{"compound": "α-cristobalite SiO2(101) with 4.9 × 10¹⁴ NH2 cm⁻²", "system": "etch step (*O)SiF3 + HF(g) + HF(g) → *OH + HF(g) + SiF4(g) (HF breaking the last Si-O back bond, with a second HF as the proton's relay; once the site has reacted with 2 HF), A_cell = 1.63 nm²", "method": "RPBE//r2SCAN+rVV10", "remark": "not checked against measurements; a better way to the gas may need less; the surface is metastable, as it has a lower form", "desorption energy of both gaseous products [eV]": 0.23}